Q: What does the learned potential PET-MAD, at its own relaxed structure and not DFT's give for ThBe2Ge2 (I4/mmm)?
A: The volume V after geometry optimisation with a machine-learned force field is 16.24 Å³/atom, the formation energy from a machine learning potential at its own optimized geometries is -0.357 eV per atom and the MLIP energy above competing phases (MLIP-relaxed structures) is 67 meV/atom.

Q: What does r2SCAN meta-GGA give for intermetallic Pa3Mo (Fm-3m) (remark: the magnetic order is undecided)?
A: The net spin moment is 0.26 Bohr magnetons per atom.

Task: estimate the r2SCAN meta-GGA result for intermetallic PtBe (P4/mmm).
Answer: 300 K resistivity of 8-nm-wide square nanowires calculated with the r²SCAN functional 15.3 μΩ·cm

Q: What does r2SCAN meta-GGA give for Na4Ti11O24 (sodium titanium oxide) (Cmcm)?
A: The net spin moment is 0.00 Bohr magnetons per atom.

Q: What does r2SCAN meta-GGA give for indium(I) iodide (Cmcm)?
A: The ε_inf is 9.11.
As measured, it has an electronic permittivity of 7.7.

Q: What does r2SCAN meta-GGA give for intermetallic VRh (Cmmm)?
A: The D_calc is 9.51 g/cm3, the formation energy with respect to competing phases is -43 meV/atom, the cohesive energy Ec is 5.50 eV per atom and the density of states at the Fermi energy is 0.46 per eV per atom.

Q: What does r2SCAN meta-GGA give for intermetallic Na2Pd (I4/mcm)?
A: The formation enthalpy is -0.08 eV per atom.

Q: What does HSE06 hybrid DFT give for MoAs2Te2 (P3m1)?
A: The computed band-gap energy is 1.02 eV.